| Crystal | Space group | Theory | Formation enthalpy [eV/atom] |
|---|---|---|---|
| Au₅Ag₄Mg | P4/mmm | r²SCAN | -0.17 |
| TiHfSi | P6̄2m | r²SCAN | -0.80 |
| TlBa2ReN4 | P21/m | r²SCAN | -0.76 |
| K3HgF7 | Cm | r²SCAN | -2.12 |